Simulation summary

formula; symmetry; system; method; remark; result
Cs2NbOCl5; I4mm; -; r2SCAN+D3(BJ); -; static εr 7.4
Al₂Au₂Y; I4/mmm, No. 139; -; MS-B86bl; -; cell volume per atom 19.7 Å3/atom
Ba₂MgO₆Se; Fm-3m, No. 225; -; HSE; -; calculated lowest direct bandgap 2.832 eV
AsBiOSr₄; I4mm, No. 107; -; GGA-PBEsol; doubtful: two programs disagree under PBEsol; "average high-frequency dielectric constant 8.927; n∞ (orientational average) 2.988"
MgSb2; Pna21; -; r²SCAN; -; hole effective mass mh* harmonically averaged over directions 0.642 m0
Co₂P₂Ta; P-3m1, No. 164; at the lattice parameters of ZrCo₂P₂; PBEsol+DMFT; -; "largest local d moment surviving at long times in the paramagnet 0.127 μB; largest unscreened (instantaneous) d-shell local moment 1.382 μB; quasiparticle mass renormalisation 1.239"
In₂S₃; R-3c, No. 167; +1% equibiaxial strain in (10-10), other strain components zero; PET-MAD-S 1.6+D3(BJ) (machine-learned potential); -; lowest zone-center optical phonon frequency (negative if imaginary) 63.82 cm⁻¹
Pb4SeS2Te; Pmmm; -; optB88-vdW; doubtful: the gap is so narrow that the bands may be inverted; me* 0.16 m0